At the DFT (r2SCAN) level, BaLaAu2Sn2 [P-3m1] shows a shear modulus G of 26.8 GPa, an elastic modulus of 69.3 GPa, a transverse contraction ratio of 0.29, a crystal density of 8.64 g/cm3, a bulk modulus of 50.6 GPa and a universal anisotropic index of 1.0.
At the DFT (r2SCAN) level, ScMg2Hf [P4mm, no. 99] shows a shear modulus G of 43.7 GPa, an elastic modulus of 105 GPa, a transverse contraction ratio of 0.20, a crystal density of 4.97 g/cm3, a bulk modulus of 58.2 GPa and a universal anisotropic index of 1.3.
At the r2SCAN+rVV10 level, MnTi5S10 [P-3m1, no. 164] shows a shear modulus G of 31.7 GPa, an elastic modulus of 76.7 GPa, a transverse contraction ratio of 0.21, a crystal density of 3.45 g/cm3, a bulk modulus of 38.7 GPa and a universal anisotropic index of 2.5.
According to DFT (r2SCAN), Sc5Au4In [P4/mmm, no. 123] has a shear modulus G of 39.3 GPa, an elastic modulus of 105 GPa, a transverse contraction ratio of 0.33, a crystal density of 9.36 g/cm3, a bulk modulus of 103 GPa and a universal anisotropic index of 1.0.
According to r2SCAN+U, CaMoF5 [P21/c, no. 14] has a shear modulus G of 22.0 GPa, an elastic modulus of 56.1 GPa, a transverse contraction ratio of 0.28, a crystal density of 3.56 g/cm3, a bulk modulus of 35.2 GPa and a universal anisotropic index of 6.1.
At the r2SCAN+rVV10 level, 1T-hafnium diselenide shows a shear modulus G of 25.0 GPa, an elastic modulus of 60.6 GPa, a transverse contraction ratio of 0.21, a crystal density of 7.38 g/cm3, a bulk modulus of 28.7 GPa and a universal anisotropic index of 3.8. Experimentally, it has a density of 7.46 g/cm³.
At the DFT (r2SCAN) level, YZr9O20 [P1] shows a shear modulus G of 61.6 GPa, an elastic modulus of 165 GPa, a transverse contraction ratio of 0.34, a crystal density of 5.90 g/cm3, a bulk modulus of 152 GPa and a universal anisotropic index of 4.3.
At the DFT (r2SCAN) level, SrAgZn2Ge [Imm2, no. 44] shows a shear modulus G of 31.4 GPa, an elastic modulus of 80.9 GPa, a transverse contraction ratio of 0.29, a crystal density of 6.40 g/cm3, a bulk modulus of 63.5 GPa and a universal anisotropic index of 0.51.
At the DFT (r2SCAN) level, Zn3TeO6 [R3] shows a shear modulus G of 52.7 GPa, an elastic modulus of 143 GPa, a transverse contraction ratio of 0.36, a crystal density of 6.50 g/cm3, a bulk modulus of 168 GPa and a universal anisotropic index of 1.3.
According to r2SCAN+U, Ni2InGeO6 [P1, no. 1] has a shear modulus G of 85.6 GPa, an elastic modulus of 225 GPa, a transverse contraction ratio of 0.31, a crystal density of 6.53 g/cm3, a bulk modulus of 199 GPa and a universal anisotropic index of 0.22.
At the r2SCAN+rVV10 level, ordered Mg0.5Zn0.5Se [Pna21, no. 33] shows a shear modulus G of 21.3 GPa, an elastic modulus of 56.9 GPa, a transverse contraction ratio of 0.34, a crystal density of 4.24 g/cm3, a bulk modulus of 58.4 GPa and a universal anisotropic index of 0.16.
According to DFT (r2SCAN), Sr2Pt6SiSb [C2/m, no. 12] has a shear modulus G of 37.9 GPa, an elastic modulus of 102 GPa, a transverse contraction ratio of 0.34, a crystal density of 11.5 g/cm3, a bulk modulus of 103 GPa and a universal anisotropic index of 0.65.
At the r2SCAN+rVV10 level, Ba3Ag2 [I4/mmm, no. 139] shows a shear modulus G of 9.6 GPa, an elastic modulus of 24.7 GPa, a transverse contraction ratio of 0.29, a crystal density of 5.40 g/cm3, a bulk modulus of 20.0 GPa and a universal anisotropic index of 0.25.
At the DFT (r2SCAN) level, Ca5Mg [P4/mmm, no. 123] shows a shear modulus G of 10.2 GPa, an elastic modulus of 26.2 GPa, a transverse contraction ratio of 0.28, a crystal density of 1.58 g/cm3, a bulk modulus of 19.8 GPa and a universal anisotropic index of 4.9.
At the DFT (r2SCAN) level, Li3Ag2Ge3 [Pn-3m, no. 224] shows a shear modulus G of 26.2 GPa, an elastic modulus of 69.4 GPa, a transverse contraction ratio of 0.32, a crystal density of 5.82 g/cm3, a bulk modulus of 64.9 GPa and a universal anisotropic index of 0.82.
According to DFT (r2SCAN), SrAgO2 [P4/mmm] has a shear modulus G of 53.1 GPa, an elastic modulus of 136 GPa, a transverse contraction ratio of 0.28, a crystal density of 6.37 g/cm3, a bulk modulus of 95.9 GPa and a universal anisotropic index of 2.0.